Computed values

According to GFN1-xTB (tight binding), columbite titanium(IV) oxide (+0.75% biaxial strain in the (100) plane) has a calculated lowest direct band-gap energy E<sub>dir</sub> of 2.030 eV. As measured, unstrained TiO2 (anatase, I41/amd) has a smallest direct gap of 3.5 eV.
According to SevenNet-0 (machine-learned potential), W<sub>7</sub>Re (space group C2/m, No. 12) has a shear modulus (VRH average) of 35.33 GPa, a modulus of elasticity (Hill average) of 102.1 GPa, a ν<sub>H</sub> of 0.445, an aggregate compressional wave velocity V<sub>P</sub> of 4.323 km/s, a S-wave velocity of the polycrystalline material of 1.363 km/s and a Debye temperature derived from elastic moduli of 183.1 K.